DFT results

(101) surface of α-cristobalite SiO2 with 4.9 Q³ silanols/nm², loss peak (mostly the O-H stretch of weakly hydrogen-bonded OH bonded to Si) in the infrared difference spectrum (after less before, reacting groups only, field normal to the surface, 20 cm-1 line width) of the step Hf-O-H* + SiMe3(NMe2) → Hf-O-SiMe3* + HNMe2 (earlier: HfCl4 binds at O-H and loses Cl as HCl, then H2O replaces the grafted group's Cl with OH, releasing HCl (three times)), 1.6 nm² surface cell; r2SCAN+rVV10 (remark: not checked against measurements; the product may have lower forms); integrated IR intensity of a single line as high as the loss peak, per cell: 24 km/mol
hydroxylated monoclinic HfO2(-111), with 2.3 terminal OH and 2.3 bridging OH per nm², loss peak (mostly the O-H stretch of OH bonded to two Hf) in the infrared difference spectrum (after less before, reacting groups only, field normal to the surface, 20 cm-1 line width) of the step O-H* + HfCp2Cl2 → O-Hf(C5H5)2Cl* + HCl, 1.3 nm² cell; r2SCAN+rVV10 (remark: not checked against measurements; other bonds also changed, which the equation doesn't show; the product may have lower forms); integrated IR intensity of a single line as high as the loss peak, per cell: 13 km/mol
otherwise clean Si0.25Ge0.75(001)-2×1, loss peak (mostly the Si-H stretch of SiH bonded to two Ge and Si) in the infrared difference spectrum (after less before, reacting groups only, field normal to the surface, 20 cm-1 line width) of the step H* + H* → H2(g) (at neighbouring atoms of two dimers in one row (Si-H and Si-H)), 2.5 nm² cell; r2SCAN+rVV10 (remark: not checked against measurements; the product may have lower forms); integrated IR intensity of a single line as high as the loss peak, per cell: 17 km/mol
OH/H-terminated Si(100)-(2×1) (one of each per dimer, all OH on the same side of the dimer row), loss peak (mostly the Si-H stretch of SiH bonded to three Si) in the infrared difference spectrum (after less before, reacting groups only, field normal to the surface, 20 cm-1 line width) of the step O-H* + O-MoO2Cl* → (O)2MoO2* + HCl (earlier: MoO2Cl2 binds at O-H and loses Cl as HCl), 1.2 nm² surface cell; r2SCAN+rVV10 (remark: not checked against measurements; the product may have lower forms); integrated IR intensity of a single line as high as the loss peak, per cell: 20 km/mol
hydroxylated hexagonal La2O3(0001) at a coverage of 10.0 OH per nm², loss peak (mostly the O-H stretch of weakly hydrogen-bonded OH bonded to three La; the higher in wavenumber of 2 such) in the infrared difference spectrum (after less before, reacting groups only, field normal to the surface, 20 cm-1 line width) of the step O-HfCl3* + H2O → O-HfCl2(OH)* + HCl (earlier: HfCl4 binds at O-H and loses Cl as HCl), 1.2 nm² surface cell; r2SCAN+rVV10 (remark: not checked against measurements; one of several forms of this termination; the product may have lower forms); integrated IR intensity of a single line as high as the loss peak, per cell: 2.0 km/mol
bare Ru(0001) surface, loss peak (mostly the C-O stretch of CO bonded to Ru) in the infrared difference spectrum (after less before, reacting groups only, field normal to the surface, 20 cm-1 line width) of the step W(CO)5* → W(CO)4* + CO* (earlier: W(CO)6 dissociates at its bond to CO), 1.0 nm² surface cell; r2SCAN+rVV10 (remark: not checked against measurements; the product may have lower forms); integrated IR intensity of a single line as high as the loss peak, per cell: 1.6 km/mol